DFT results

| formula | symmetry | theory | result |
|---|---|---|---|
| ZnTiSb(PO₄)₃ | R3c | r2SCAN | mean Bader charge (Zn) 1.48 e; mean Bader charge (Ti) 2.42 e; mean Bader charge (Sb) 2.15 e; mean Bader charge (P) 3.88 e; mean Bader charge (O) -1.47 e |
| Ca₂PuO₆ | Pnnm | r2SCAN | mean Bader charge (Ca) 1.63 e; mean Bader charge (Pu) 2.79 e; mean Bader charge (O) -1.01 e |
| Ti2CoGa3 | P63/mmc | r2SCAN | mean Bader charge (Ti) 1.18 e; mean Bader charge (Co) -0.71 e; mean Bader charge (Ga) -0.55 e |
| NiIn₃ | Cmcm | r2SCAN | mean Bader charge (Ni) -0.56 e; mean Bader charge (In) 0.19 e |
| BiAlO₃ | Pnma | r2SCAN | mean Bader charge (Bi) 1.98 e; mean Bader charge (Al) 2.59 e; mean Bader charge (O) -1.53 e |
| Zn₆Ga₁₂Sn | R3̄m | r2SCAN | mean Bader charge (Zn) 0.05 e; mean Bader charge (Ga) -0.02 e; mean Bader charge (Sn) -0.06 e |
| La₄Pt₆O₁₉ | I23 | r2SCAN | mean Bader charge (La) 2.25 e; mean Bader charge (Pt) 1.68 e; mean Bader charge (O) -1.01 e |
| PtTiS₄ | P2/m | r²SCAN+rVV10 | mean Bader charge (Pt) 0.51 e; mean Bader charge (Ti) 1.89 e; mean Bader charge (S) -0.60 e |